| formula | system | functional | remark | result |
|---|---|---|---|---|
| SiO2 on (001) silicon (model 2) | Si dangling bond (backed by three Si, a centre of the Pb family) near the interface, 1.1 Å into the Si from interface 1 | TASK | one site in one model; the same calculation in HSE06 failed its lab check | 0/-1 trap level above the silicon valence band edge 0.81 eV |
| an O vacancy near the interface of HfO2/SiO2 on Si(001) | 4.5 Å into the amorphous HfO2 from interface 2, the first interface of SiO2 with HfO2, at a site bonded to 3 Hf | TASK | one site in one model; one charge is only metastable; the glass itself may hold the carrier; a nearby site is lower; a lower state of another sort isn't counted; not converged with the cell's size; a lower structure may be missing; the same calculation in HSE06 missed its lab check | +2/+1 trap level above the silicon valence band edge 1.37 eV |